First-principles data

Formula; Case; Theory; Remark; Result
aqueous-phase Si–H scission by HF2⁻ in the Si(SiH3)3-H cluster model of Si; A-type (associative) path, +1 explicit H2O, 1 M etchant; ωB97M-V/SMD//B3LYP-D4; "this method missed its lab check; no saddle was found, so a constrained structure stands in for it; with so few waters the separated reactants lie too high, so the etchant seems too reactive"; electronic energy of transition state 2, where the silicon–hydrogen bond breaks and hydrogen is transferred, relative to infinitely separated reactants 47.6 kJ/mol
oxidative attack of aqueous H2O2, accompanied by the H3O⁺ ion, on the In–As bond of the In(OH)2(H2O)-AsH2 cluster representing InAs; 3 additional explicit water molecules, 1 M preassociated etchant, stepwise oxidation; ωB97M-V/SMD//B3LYP-D4; "this method missed its lab check; includes the metal's uptake of water; the metal may hold too few waters"; "ΔE‡_elec (separated reactants → TS2, In–O bond formation) -379.3 kJ/mol; electronic energy of the second intermediate relative to the separated reactants (with the bond whole and a new group other than water on the metal after the oxidant has split) -401.3 kJ/mol"
Nb–N bond cleavage in NbO(OH)2-NHNbO(OH)2 (a cluster model of an oxidized niobium nitride surface) by HCl in aqueous solution; microsolvated by 3 additional H2O, c(preassociated etchant) = 1 mol/L, entering ligand first adds to the metal center; ωB97M-V/SMD//B3LYP-D4; "this method missed its lab check; includes the metal's uptake of water; the metal may hold too few waters; forms with a further bridge, which can be much lower, were left out"; electronic energy of TS2 (Nb-N bond cleavage and H transfer) relative to the separated reactants -140.0 kJ/mol
the aqueous cleavage of the Hf-N bond of Hf(OH)3-NHHf(OH)3 (a cluster model of the oxidised surface of a nitride of Hf) by F⁻; 3 further explicit waters, etchant at 1 mol/L, a path on which the metal first binds the new group; ωB97M-V/SMD//B3LYP-D4; "this method missed its lab check; includes the metal's uptake of water; the metal may hold too few waters; forms with a further bridge, which can be much lower, were left out"; second-step (Hf–N bond scission) transition-state electronic energy relative to the reactants at infinite separation -220.1 kJ/mol
the aqueous cleavage of the Ge-O bond of GeH(SiH3)2-OH (a cluster model of SiGe) by HF with H3O⁺; 3 further explicit waters, etchant at 1 mol/L, its parts already together, associative path; ωB97M-V/SMD//B3LYP-D4; "this method missed its lab check; no saddle was found, so a constrained structure stands in for it"; second-step (Ge–O bond scission) transition-state electronic energy relative to the reactants at infinite separation -45.5 kJ/mol
aqueous cleavage of the Ge-Ge bond of Ge(OH)-Ge at a corner of a ten-atom cage cut from germanium and capped with H, as on a (111) face (a cluster model of germanium) by HF; 3 extra explicit H2O, [etchant] = 1 M, associative pathway; ωB97M-V/SMD//B3LYP-D4; "this method missed its lab check; no saddle was found, so a constrained structure stands in for it"; E_elec of the Ge–Ge cleavage transition state TS2 relative to the sum of the isolated reactant energies 77.9 kJ/mol
aqueous cleavage of the Ge-Si bond of Ge(OH)2-Si on an edge of a ten-atom cage cut from silicon and capped with H, as on a (100) face, with Si elsewhere (a cluster model of SiGe) by OH⁻; 3 extra explicit H2O, [etchant] = 1 M, associative pathway; ωB97M-V/SMD//B3LYP-D4; "this method missed its lab check; no saddle was found, so a constrained structure stands in for it"; second-step (Ge–Si bond scission) transition-state electronic energy relative to the reactants at infinite separation -27.0 kJ/mol
HF2⁻ attack on the Ge-Ge bond of Ge(OGeH3)3-GeH3 in aqueous solution (cluster model of native-oxide-covered germanium); 3 extra explicit H2O, [etchant] = 1 M, associative pathway; ωB97M-V/SMD//B3LYP-D4; "this method missed its lab check; no saddle was found, so a constrained structure stands in for it"; E_elec of the Ge–Ge cleavage transition state TS2 relative to the sum of the isolated reactant energies 73.6 kJ/mol